| formula | symmetry | system | functional | maximum atomic displacement in the host lattice [angstrom] |
|---|---|---|---|---|
| Ge-III | - | F_{i}⁰ center, calculated in a cell of 24 atoms | PBE | 0.744 |
| InZr2C MAX phase | - | C_{i}⁰ center, calculated in a cell of 32 atoms | PBEsol | 0.186 |
| anticotunnite Na2S | - | Na_{i}⁰ center, calculated in a cell of 24 atoms | PBEsol | 0.859 |
| SnZn4SiO8 | I-4, No. 82 | Cu_{i}⁰ center, calculated in a cell of 28 atoms | PBEsol | 1.377 |